With optB86b-vdW on r2SCAN geometries, we obtain for Co dissolved in vanadium nitride (VN) (P-6m2) (element-rich limits at μ_i = μ_i(pure element) or where a vacancy formation energy reaches zero, other compounds neglected) (remark: the same calculation in r2SCAN missed its lab check) an equilibrium E_a for V-vacancy-assisted diffusion from the ground-state site, V-rich of 6.71 eV and an equilibrium activation energy Q for diffusion via V vacancies in the N-rich limit, measured from its lowest-energy site of 3.98 eV.